Computed values

bare Al(111), etch step HF(g) → F (on 1 Al) + H (on 3 Al) (HF breaking its H-F bond), 1.10 nm² cell | r2SCAN+rVV10 | F-H separation at the saddle point (bond broken in the reaction) 1.14 Å | lower bound for the TS imaginary mode (magnitude) 909 cm^-1
W(110), with half a layer of O in threefold hollows (2×1), etch step HF(g) → F (on 1 W) + H (on 1 O) (HF splitting its H-F bond, starting over W and O), lateral cell area of 1.13 nm² | r2SCAN+rVV10 | F-H separation at the saddle point (bond broken in the reaction) 1.11 Å | lower bound for the TS imaginary mode (magnitude) 410 cm^-1
bare Co(0001), etch step HF(g) → F (on 3 Co) + H (on 3 Co) (HF breaking its H-F bond), 0.84 nm² cell | r2SCAN+rVV10 | F-H separation at the saddle point (bond broken in the reaction) 1.34 Å | lower bound for the TS imaginary mode (magnitude) 1053 cm^-1
clean Pd(111), etch step HF(g) → F (on 3 Pd) + H (on 3 Pd) (HF breaking its H-F bond), lateral cell area of 1.05 nm² | r2SCAN+rVV10 (remark: r2SCAN+rVV10's magnetism here may be an artefact) | F-H separation at the saddle point (bond broken in the reaction) 1.52 Å | lower bound for the TS imaginary mode (magnitude) 672 cm^-1